Simulation summary

gas-phase ion-pair formation e⁻ + RhMe(CO)3 → Rh(CO)3⁺ + CH3⁻ + e⁻ | r2SCAN-D4//ωB97X-D3(BJ) (remark: not checked against measurements) | thermochemical reaction threshold ΔE(0 K) 10.06 eV
ionizing collision of an electron with a free PH₂F molecule producing PHF + H⁺ + 2e | B2GP-PLYP-D3(BJ)//ωB97X-D3(BJ) (remark: not checked against measurements) | thermochemical reaction threshold ΔE(0 K) 16.79 eV